WCo₃Al₂ in P4/mmm, (101) slab, film thickness 10.5 Å
functional: DFT-r2SCAN
remark: doubtful
density of states within about 0.2 eV of the Fermi level: 0.429 states/eV per atom
spin polarisation near the Fermi level: 18.48 %
largest spin moment on one atom: 1.428 μB

Ru₄Rh₅ in I4/mmm, (100) slab, film thickness 8.0 Å
functional: optB88-vdW
density of states within about 0.2 eV of the Fermi level: 1.295 states/eV per atom